Simulation summary

formula & symmetry & theory & result \\
\hline
Ba3OSeS & P21/m & r2SCAN + SOC & r2SCAN gap with the coupling 2.05 eV \\
NiHg₄F₁₀ & C2/m & r2SCAN+U & mean electron effective mass 0.44 m_e \\